At the PBEsol at r2SCAN's lattice level, C_N–Ge_Al in w-aluminum nitride (charge 0, Cs symmetry, atom: the defect's C, with 1 Ge and 3 Al as neighbours) shows a single-atom (Einstein) wavenumber (stiffest axis, with all other atoms held) of 807 cm-1.
According to r2SCAN, v_La–H_i in A-lanthanum oxide (charge -2, C1 but nearly Cs symmetry, atom: the defect's H, with 1 O as neighbours) has a single-atom (Einstein) wavenumber (stiffest axis, with all other atoms held) of 3618 cm-1, a single-atom (Einstein) wavenumber (middle axis, with all other atoms held) of 605 cm-1 and a single-atom (Einstein) wavenumber (softest axis, with all other atoms held) of 510 cm-1.
According to r2SCAN, Sc_Si–O_i in 4H-silicon carbide (4H polytype, charge -3, Cs symmetry, atom: the defect's O, with 3 Si and 1 Sc as neighbours) has a single-atom (Einstein) wavenumber (stiffest axis, with all other atoms held) of 671 cm-1, a single-atom (Einstein) wavenumber (middle axis, with all other atoms held) of 636 cm-1 and a single-atom (Einstein) wavenumber (softest axis, with all other atoms held) of 613 cm-1.
At the r2SCAN level, C_B–v_B in cubic boron nitride (charge 0, Cs symmetry, atom: the defect's C, with 4 N as neighbours) shows a single-atom (Einstein) wavenumber (stiffest axis, with all other atoms held) of 1020 cm-1, a single-atom (Einstein) wavenumber (middle axis, with all other atoms held) of 921 cm-1 and a single-atom (Einstein) wavenumber (softest axis, with all other atoms held) of 846 cm-1.